Q: What does r2SCAN meta-GGA give for CsRb3Ga4S8 (C2)?
A: The mean distance from Cs to its 8 nearest neighbours is 3.654 Å and the mean distance from Rb to its 8 nearest neighbours is 3.620 Å.